First-principles data

a mean-field microkinetic model on rev-vdW-DF2 (worse than guessing on published processes) gives thermal ALD growth of Rh on the Rh(111) surface with (η5-C5H5)Rh(η4-C4H6), CH3CH2I and H2 pulsed in that order (doses: 10 Pa for 2 s then 100 Pa for 10 s then 100 Pa for 10 s, with 5 s purges) (remark: this model missed its lab check; the precursor already loosens a ligand as it lands; the model has no sink for the precursor's carbon, so any that stays limits growth; no growth of Rh; that may be false, as this functional puts deposition too far uphill; not yet steady) a net growth per cycle of rhodium at a deposition temperature of 100 °C of 0.00 atoms/nm².